According to PBE+D3(BJ), Al2Se2Te [R3m] (on the lattice of Ga2Se2Te) has a density of states within about 0.2 eV of the Fermi level of 0.206 states/eV per atom.

At the LDA level, Pd₃PtGe₂Si₂ [Pm, monoclinic] (+1% strain applied along the [100] axis) shows a density of states within about 0.2 eV of the Fermi level of 0.262 states/eV per atom.

At the PBEsol level, TiW₂ [I4/mmm, tetragonal] shows a density of states within about 0.2 eV of the Fermi level of 0.977 states/eV per atom and a mean Fermi velocity of 4.252 10⁵ m/s.

According to PBEsol, MnFeCoNi [Amm2] (on the lattice of MnFeCoPd) has a density of states within about 0.2 eV of the Fermi level of 1.006 states/eV per atom, a spin polarisation near the Fermi level of -64.87 % and a largest spin moment on one atom of 3.489 μB.

At the PBEsol level, NbWAsP₃ [Cm, monoclinic] shows a density of states within about 0.2 eV of the Fermi level of 0.401 states/eV per atom.

At the r2SCAN level, AuCrSe₂ [P3̄m1, trigonal] shows a density of states within about 0.2 eV of the Fermi level of 0.214 states/eV per atom, a mean Fermi velocity of 4.106 10⁵ m/s, a spin polarisation near the Fermi level of 39.54 % and a largest spin moment on one atom of 3.313 μB.

At the r2SCAN+SOC level, Th₂In [I4/mcm, tetragonal] shows a density of states within about 0.2 eV of the Fermi level of 0.927 states/eV per atom.

At the TPSS level, Co₃Fe [Pm3̄m, cubic] shows a density of states within about 0.2 eV of the Fermi level of 0.866 states/eV per atom, a mean Fermi velocity of 3.539 10⁵ m/s, a spin polarisation near the Fermi level of -63.66 % and a largest spin moment on one atom of 2.594 μB.